Computed values

| Compound | Space group | Case | Theory | Harmonic mean of the directional hole effective masses [mₑ] |
|---|---|---|---|---|
| TaNbV2O10 | Pm, monoclinic | shear strain of +3.38% between the [010] and [100] directions | r2SCAN | 2.639 |